| Crystal | Space group | System | Method | Remark | Result |
|---|---|---|---|---|---|
| Tl₂Pb₂Se₃ | No. 12 | (110) slab, thickness t = 4.1 Å | r²SCAN | - | electron affinity 3.37 eV |
| ordered SbGaS₀.₅Te₂Se₀.₅ | No. 8 | - | PET-MAD-S 1.6 (machine-learned potential) | doubtful: it includes the strain energy of another functional's geometry | formation energy -0.25 eV per atom |
| LaAuAs | No. 194 | (112̄0) slab, thickness t = 6.6 Å | HSE06 | - | work function 3.54 eV |
| BaZrSn₂O₇ | No. 5 | - | PBEsol | - | mean electron effective mass 0.43 electron masses |